DFT results

formula	symmetry	case	theory	remark	A(¹¹⁵In) principal value (smallest in magnitude) [MHz]	intermediate-magnitude principal value of the ¹¹⁵In hyperfine tensor [MHz]	largest-magnitude principal value of the ¹¹⁵In hyperfine tensor [MHz]
monoclinic HfO2	P21/c	In(Hf)-In(Hf) complex, charge -1, spin 1/2, about C1 symmetry, nucleus: In with 7 O at 2.11 to 2.31 Å, part of the defect, 2.19 Å from the atom with the most spin, mean of 2 alike	HSE06 hybrid DFT	this charge is never the stable one; the isotropic part lacks core polarization	-68.2	-69.0	-72.6
cassiterite (O2Sn)	-	In(Sn)-In(Sn) complex, charge 0, spin 1, about Cs symmetry, nucleus: In with 6 O at 2.07 to 2.30 Å, part of the defect, 2.25 Å from the atom with the most spin	HSE06 hybrid DFT	the isotropic part lacks core polarization	-50.3	-50.4	-53.7